hexagonal bismuth fluoride in P63/mmc, No. 194 by HSE06+BSE -> median energy of the optical transitions 7.184 eV
orthorhombic V4Co in Fmmm, No. 69, at 12 gigapascals by DFT (PBEsol) -> volume 11.7 Å³ per atom
C8H4N2 in P21/c, at 0.5 GPa by SCC-DFTB+LJ (tight binding) -> theoretical band gap 4.03 eV
tetragonal Sn3SiO8 in I-42m, No. 121 by rigid-ion Morse (force field) (remark: without LO-TO splitting) -> highest zone-center phonon frequency 875 cm⁻¹
Fe9Ge in C2/m, +2.4% uniaxial strain along [001], other dimensions held by MACE-MPA-0 (machine-learned potential) -> energy relative to the unstrained cell 7.537 meV/atom, uniaxial stress, positive in tension 8.136 GPa
orthorhombic VSi2C3 in Cmc21, No. 36, ordered Cmc21 structure with 56% unlike-atom pairs by r2SCAN meta-GGA -> net magnetic moment 0.17 μB per atom
trigonal AuIn2SnBi in P3m1, No. 156, biaxial ε_∥ = +3%, (0001) plane by SCAN+rVV10 -> volume 27.2 Å³ per atom
tetragonal CaIn2Sb in P4/mmm, No. 123, at 4.5 gigapascals by DFT-LDA (remark: doubtful) -> mean Fermi velocity 7.589 10⁵ m/s
monoclinic Sr2Bi2O7 in C2/m, No. 12 by B1WC -> theoretical smallest direct gap 2.569 eV
rhombohedral PAt3 in R-3, No. 148, biaxial ε_∥ = -0.75%, (0001) plane by HSE06+D3(BJ) -> theoretical band gap 2.21 eV
IrPt in R-3m by r2SCAN meta-GGA -> formation energy 0.09 eV per atom
Zn5STe4 in R-3m by MS2 -> formation energy -0.18 eV per atom
hexagonal CsPbCO3F in P-6m2, No. 187 by WC -> formation energy -1.82 eV per atom
tetragonal VRu3 in I4/mmm, No. 139, at the lattice parameters of VNi3 by r2SCAN meta-GGA -> mean distance to the nearest neighbour 2.469 Å, mean distance from the Ru site to its 12 nearest neighbours 2.487 Å
tetragonal Rb2VBr5 in I4mm, No. 107, under uniaxial strain of -0.8% in the [001] direction by WC (remark: doubtful: the average over energy may be far from the value at the Fermi level itself, and can even change the other way) -> density of states within about 0.2 eV of the Fermi level 0.819 states/eV per atom
monoclinic C4H4N8 in P21/c, No. 14, at 4 gigapascals by r²SCAN+D3(BJ) -> lowest optical phonon at the zone centre (negative if imaginary) 47.36 cm⁻¹
La2Rh4FeSb3 in P-4m2 by HSE06 hybrid DFT -> formation energy -1.00 eV per atom
orthorhombic CdBe4S3Te2 in Imm2, No. 44, under +2.25% shear between [001] and [100] by HSE06 hybrid DFT -> theoretical smallest direct gap 2.101 eV, energy relative to the unstrained cell 1.522 meV/atom, shear stress 1.121 GPa
trigonal Ag2InGaO4 in P-3m1, No. 164 by DFT (PBEsol) -> elastic constant C33 376.5 GPa, elastic constant C44 12.78 GPa, Poisson's ratio (Hill average) 0.378
tetragonal Ta3Ni4 in I4/mmm, No. 139 by EAM (force field) (remark: doubtful: it relaxed to a cell whose proportions differ from the given one's by over 8%) -> volume 13.5 Å³ per atom
MoRu in Pm-3m by r2SCAN meta-GGA -> volume 14.9 Å³ per atom
orthorhombic HfV3SiC2 in Cmcm, No. 63 by HSE06 hybrid DFT -> volume 11.8 Å³ per atom
monoclinic MnFe2Ni8 in C2/m, No. 12 by PET-OMat-S (machine-learned potential) -> lowest optical phonon at the zone centre (negative if imaginary) 139.3 cm⁻¹
Al8N2P4SbAs in Amm2, -2.25% uniaxial strain along [001] by DFT (PBEsol) -> volume 18.2 Å³ per atom